DFT results

formula  system  functional  remark  energy relative to the bulk β (C2/m) phase and free H2O at 0 K [meV per cation]
isolated slab of 10 cation layers cut parallel to the (010) plane of β-Ga₂O₃ (space group C2/m)  indexed on a 12.2 × 3.0 × 5.8 Å cell, with 7 H2O taken up on each face per 69 Å² cell  r2SCAN on r2SCAN+rVV10 geometries  not checked against measurements  -107.0